Calculated properties

HSE06-D3(BJ)//r2SCAN+rVV10 predicts that the reaction MoOF3* + H2 → MoHF3(OH)* on Cu2O(100) with 5.6 bridging OH per nm² (a model of copper's native oxide), carrying the product of O-H* + MoOF4 → O-MoOF3* + HF (1.43 nm² cell) (remark: not checked against measurements; its electronic state is in doubt; the precursor's own reaction is doubtful) has an activation energy E_a referenced to the adsorbed state of 1.68 eV, a saddle-point energy relative to the isolated reactants of 1.57 eV and a reaction energy from the separated reactants to the adsorbed products of 1.01 eV.

optB88-vdW//r2SCAN+rVV10 predicts that the reaction RuCp2 → Ru(C5H5)* + C5H5* (opening one of the surface's Si-O bonds; RuCp2 = bis(cyclopentadienyl)ruthenium) on a-SiO2 with a Si-CH3 coverage of 4.1 nm⁻² (A = 1.45 nm² per cell) (remark: r2SCAN+rVV10 missed its lab check on barriers; may include the release of crowding strain; one patch of a glass that a learned potential made; the saddle may be that of another motion; the slab may have a lower form) has an activation energy E_a referenced to the adsorbed state of 4.32 eV and a saddle-point energy relative to the isolated reactants of 3.64 eV.

r2SCAN+rVV10 predicts that the reaction Ge-H* + SiCl4 → Ge-Cl* + SiHCl3 on Si0.5Ge0.5(100)-(2×1) with the dangling bond of each dimer atom saturated by one H (A = 1.22 nm² per cell) (remark: this method missed its lab check on barriers; one random arrangement of the alloy) has an activation energy E_a referenced to the adsorbed state of 1.55 eV and a saddle-point energy relative to the isolated reactants of 1.23 eV.

HSE06-D3(BJ)//r2SCAN+rVV10 gives the reaction Ru(tmm)(CO)3 → Ru(tmm)(CO)2* + CO (Ru(tmm)(CO)3 = tricarbonyl(trimethylenemethane)ruthenium) on aminated monoclinic HfO2(001) surface with 3.8 NH2 and 3.8 OH groups per nm² (all in bridging sites) (A = 1.06 nm² per cell) (remark: r2SCAN+rVV10 missed its lab check on barriers; a lower path may exist; a lower, reacted state exists; the slab has a lower form) an activation energy E_a referenced to the adsorbed state of 1.66 eV.

optB88-vdW//r2SCAN+rVV10 predicts that the reaction C3H7O* → C3H6 + OH* at a full inhibitor layer of isopropanol (bound by iPrOH → C3H7O* + ½ H2; 4.0 per nm²) on bare (110) face of tungsten (A = 1.48 nm² per cell) (remark: r2SCAN+rVV10 missed its lab check on layers' densities and losses) has an activation energy of 0.98 eV, a max ΔE‡ from a minimum on the path of 0.92 eV, a reaction energy excluding product desorption of 0.36 eV, a reaction energy with products at infinite separation of 0.89 eV and an energy of desorption of the volatile product of 0.53 eV.

rev-vdW-DF2//r2SCAN+rVV10 predicts that the reaction [C8H18O3P]* + Ru(tmm)(CO)3 → [C8H18O3P]Ru(tmm)(CO)2* + CO (Ru(tmm)(CO)3 = tricarbonyl(trimethylenemethane)ruthenium) at a full inhibitor layer of octylphosphonic acid (bound by OctPO3H2 → PC8H18O3* + ½ H2; 5.0 per nm²), less one molecule per cell, on TiN(100) (clean surface) (A = 1.78 nm² per cell) (remark: not checked against measurements; from a constrained structure, not a true saddle; its electronic state is in doubt) has an activation energy E_a referenced to the adsorbed state of 4.09 eV.

r2SCAN+rVV10 gives the reaction MoCl5 → MoCl5* (in which the surface's Si-Si bond parts) on Si(110) surface with each topmost Si atom capped by one hydrogen atom (A = 1.25 nm² per cell) (remark: this method missed its lab check on barriers) an activation energy E_a referenced to the adsorbed state of 0.55 eV and a saddle-point energy relative to the isolated reactants of 0.06 eV.

rev-vdW-DF2//r2SCAN+rVV10 predicts that the reaction C5H9O2* + H2 → tBuCOOH + H* at a full inhibitor layer of pivalic acid (bound by tBuCOOH → C5H9O2* + ½ H2; 3.8 per nm²) on bare (0001) face of ruthenium (A = 1.57 nm² per cell) (remark: r2SCAN+rVV10 missed its lab check on layers' densities and losses; a bond of the adsorbed molecule is much longer than in the gas) has an activation energy E_a referenced to the adsorbed state of 0.66 eV.

RPBE//r2SCAN+rVV10 predicts that the reaction Ru(acac)3 → C15H20O6Ru* + H* (by C-H scission, on the surface's metal atoms; Ru(acac)3 = tris(acetylacetonato)ruthenium) on bare cubic TaN(100), distorted (1.54 nm² cell) (remark: r2SCAN+rVV10 missed its lab check on barriers; crowded by its periodic images; its electronic state is in doubt; the adsorbed molecule has a nearly broken bond; the ideal slab's distortion is peculiar to this cell) has an activation energy E_a referenced to the adsorbed state of 0.92 eV.

rev-vdW-DF2//r2SCAN+rVV10 gives the reaction C4H12NOSi* + H2 → C4H13NOSi + H* at a full inhibitor layer of bis(dimethylamino)dimethylsilane (bound by SiMe2(NMe2)2 + H* → SiC4H12N* + C2H7N; 1.9 per nm²) on amorphous RuO2 film on Ru(0001) bearing 3.8 OH/nm² (model of the native oxide on Ru) (A = 1.57 nm² per cell) (remark: r2SCAN+rVV10 missed its lab check on layers' densities and losses; its electronic state is in doubt; one patch of a glass that a learned potential made; the reference surface relaxed to a lower form; the surface rearranged as it relaxed) an activation energy E_a referenced to the adsorbed state of 0.27 eV, a saddle-point energy relative to the isolated reactants of 0.22 eV, a reaction energy from the separated reactants to the adsorbed products of -0.56 eV, a reaction energy to the fully separated products, referenced to the separated reactants of 0.77 eV and an energy of desorption of the volatile product of 1.33 eV.

optB88-vdW//r2SCAN+rVV10 gives the reaction C7H15F3NSi* → CH2* + C6H13F3NSi* at a full inhibitor layer of (dimethylamino)dimethyl(3,3,3-trifluoropropyl)silane (bound by SiMe2(C2H4CF3)(NMe2) → SiC7H15NF3* + ½ H2; 2.0 per nm²) on bare (110) face of molybdenum (A = 1.54 nm² per cell) (remark: r2SCAN+rVV10 missed its lab check on layers' densities and losses; the reference surface relaxed to a lower form) an activation energy of 0.40 eV.

RPBE//r2SCAN+rVV10 predicts that the reaction RuCp2 → C10H9Ru* + H* (by C-H scission; RuCp2 = bis(cyclopentadienyl)ruthenium) on bare Co(0001) (0.84 nm² cell) (remark: r2SCAN+rVV10 missed its lab check on barriers; a higher saddle may lie on the way; crowded by its periodic images; the adsorbed molecule has a nearly broken bond) has an activation energy E_a referenced to the adsorbed state of 0.78 eV.

rev-vdW-DF2//r2SCAN+rVV10 gives the reaction MoO2Br* + H2 → MoHOBr(OH)* on amorphous Al2O3 (7.2 OH per nm²) that has undergone O-H* + MoO2Br2 → O-MoO2Br* + HBr (A = 1.11 nm² per cell) (remark: not checked against measurements; one patch of a glass that a learned potential made; the slab has a lower form) an activation energy E_a referenced to the adsorbed state of 1.74 eV, a saddle-point energy relative to the isolated reactants of 1.64 eV and a reaction energy from the separated reactants to the adsorbed products of 0.46 eV.

rev-vdW-DF2//r2SCAN+rVV10 predicts that the reaction Ru(EtCp)(dmpd) → C14H19Ru* + H* (by C-H scission; Ru(EtCp)(dmpd) = (2,4-dimethylpentadienyl)(ethylcyclopentadienyl)ruthenium) on clean (001) surface of C54-type TiSi2 (A = 1.57 nm² per cell) (remark: r2SCAN+rVV10 missed its lab check on barriers; a higher saddle may lie on the way; its electronic state is in doubt; the adsorbed molecule has a nearly broken bond; the slab has a lower form) has an activation energy E_a referenced to the adsorbed state of 0.75 eV.

ωB97M-V//r2SCAN+rVV10 gives the reaction MoO2Br* + H2 → MoHO2* + HBr on model native oxide of W (amorphous WO3, 4.1 OH per nm²) bearing O-MoO2Br* from O-H* + MoO2Br2 → O-MoO2Br* + HBr (A = 1.46 nm² per cell) (remark: not checked against measurements; one patch of a glass that a learned potential made) an activation energy E_a referenced to the adsorbed state of 1.09 eV, a saddle-point energy relative to the isolated reactants of 0.97 eV, a reaction energy from the separated reactants to the adsorbed products of 0.66 eV, a reaction energy to the fully separated products, referenced to the separated reactants of 1.05 eV and an energy of desorption of the volatile product of 0.40 eV.

HSE06-D3(BJ)//r2SCAN+rVV10 predicts that the reaction Mo(NtBu)2(NMe2)* + H2 → MoH(NtBu)2* + HNMe2 (with further changes of bonds) on amorphous TiO2 with 4.1 OH per nm², carrying the product of O-H* + Mo(NtBu)2(NMe2)2 → O-Mo(NtBu)2(NMe2)* + HNMe2 (1.46 nm² cell) (remark: not checked against measurements; one patch of a glass that a learned potential made; other bonds change too; the precursor's own reaction is doubtful) has an activation energy E_a referenced to the adsorbed state of 0.31 eV, a saddle-point energy relative to the isolated reactants of 0.15 eV, a reaction energy from the separated reactants to the adsorbed products of -1.07 eV, a reaction energy to the fully separated products, referenced to the separated reactants of -0.02 eV and an energy of desorption of the volatile product of 1.06 eV.

HSE06-D3(BJ)//r2SCAN+rVV10 gives the reaction MoF6 → MoF5* + F* (opening one of the surface's Si-N bonds) on β-Si3N4(0001) surface terminated with 6.0 Si-H and 6.0 NH groups per nm² (A = 1.50 nm² per cell) (remark: r2SCAN+rVV10 missed its lab check on barriers; includes a rearrangement of the surface; the adsorbed molecule has a nearly broken bond; the path was followed in a higher electronic state) an activation energy E_a referenced to the adsorbed state of 4.19 eV.

optB88-vdW//r2SCAN+rVV10 gives the reaction Ru(EtCp)2 → Ru(EtCp)* + EtCp* (Ru(EtCp)2 = bis(ethylcyclopentadienyl)ruthenium) on bare Cu(110) (1.08 nm² cell) (remark: r2SCAN+rVV10 missed its lab check on barriers; crowded by its periodic images; the saddle covers only part of the step) an activation energy E_a referenced to the adsorbed state of 1.12 eV.

RPBE//r2SCAN+rVV10 predicts that the reaction Hf(NMe2)4 → C8H23HfN4* + H* (by C-H scission; Hf(NMe2)4 = tetrakis(dimethylamido)hafnium) on bare TiC(100) (1.21 nm² cell) (remark: r2SCAN+rVV10 missed its lab check on barriers) has an activation energy E_a referenced to the adsorbed state of 1.05 eV and a saddle-point energy relative to the isolated reactants of 1.81 eV.

rev-vdW-DF2//r2SCAN+rVV10 gives the reaction [C5H4N]* + MoO2Cl2 → Cl* + [C5H4N]MoO2Cl* at a full inhibitor layer of pyridine (bound by pyridine → C5H4N* + ½ H2; 4.2 per nm²) on bare (111) face of platinum (A = 1.67 nm² per cell) (remark: not checked against measurements; an unconfirmed saddle; the adsorbed precursor is ionized, so this holds only at about one per cell) an activation energy E_a referenced to the adsorbed state of 1.94 eV.